DFT results

Q: What does DFT-r2SCAN give for trigonal GdYbO2F (space group P-3m1)?
A: The net magnetic moment μ is 0.00 Bohr magnetons per atom.

Task: estimate the DFT-HSE06 result for trigonal cesium yttrium cadmium selenide CsYCd2Se4 (space group P3m1).
Answer: calculated smallest valence-to-conduction band separation at the same k-point 2.28 eV

Q: What does DFT-PBE give for vacancy-ordered double perovskite K2PtI6 (space group Fm-3m)?
A: The formation energy from the elements is -0.75 eV/atom.

Q: What does r2SCAN+rVV10 give for orthorhombic cesium lutetium hafnium oxide CsLuHf2O6 (space group Immm)?
A: The average volume per atom is 17.3 Å³ per atom.

Task: estimate the r2SCAN+rVV10 result for orthorhombic rubidium magnesium iodide RbMgI3 (space group Pnma).
Answer: ρ_calc 4.40 g/cm³, signed distance to the hull of all other phases (positive above) -12 meV/atom and cohesive energy (E_coh) 2.83 eV/atom

Q: What does DD-r2SCANH give for orthorhombic B4O5F2 (space group Pna2_1)?
A: The calculated E_g is 13.18 eV.

Task: estimate the the RPA on formation and cohesion (on PBEsol's orbitals) result for tetragonal lanthanum palladium germanide LaPdGe (space group I4_1md).
Answer: formation energy from exact exchange plus RPA correlation (EXX+RPA) -0.93 eV/atom

Task: estimate the r2SCAN+rVV10 result for OsO2F (space group C2).
Answer: site magnetic moment (max.) 0.69 μB, magnetisation μ_0M 0.00 T and energy change from FM to the most stable non-FM ordering -64.7 meV per magnetic atom

Q: What does r2SCAN+rVV10 give for monoclinic K2(HF)3(HF2)F·H2O (space group C2/m)?
A: The formation energy from the elements is -1.95 eV/atom.

Task: estimate the r2SCAN+U result for monoclinic manganese iron fluoride Mn2FeF6 (space group C2/m).
Answer: average volume per atom 11.9 Å³ per atom

Q: What does G0W0 with spin-orbit coupling give for antifluorite Li2Te (space group Fm-3m)?
A: The calculated E_g is 3.93 eV.

Q: What does r2SCAN+rVV10 give for Na2TlVO4 (space group I-42m)?
A: The average volume per atom is 15.1 Å³ per atom.

Task: estimate the r2SCAN+rVV10 result for tetragonal beryllium indium aluminum telluride BeInAlTe4 (space group I-4).
Answer: average volume per atom 30.2 Å³ per atom

Task: estimate the DFT-r2SCAN result for tetragonal molybdenum arsenide Mo5As4 (space group I4/m).
Answer: net magnetic moment μ 0.00 Bohr magnetons per atom

Q: What does DFT-r2SCAN give for Ba2NiIrO6 (space group P63mc)?
A: The formation energy from the elements is -1.93 eV/atom.

Q: What does DFT-HSE06 give for orthorhombic rubidium tin bromide RbSnBr3 (space group Pnma)?
A: The calculated E_g is 1.56 eV.